DFT results

Compound & Space group & System & Method & Remark & Energy relative to the Cmmm order [meV/atom] \\
\hline
Al$_{2}$HfTi$_{2}$Zn$_{2}$ & Cm & Cm chemical order, 70% hetero-pairs & HSE12s & doubtful: it includes the strain energy of another functional's geometry & -6.543 \\
BS$_{2}$SeY$_{4}$ & Imma & Imma chemical order, 62% hetero-pairs & HSE06 hybrid DFT & doubtful: it includes the strain energy of another functional's geometry & 106.3 \\
Bi$_{2}$O$_{8}$TaY & Immm & - & DFT-LDA & doubtful: it includes the strain energy of another functional's geometry & 0.526 \\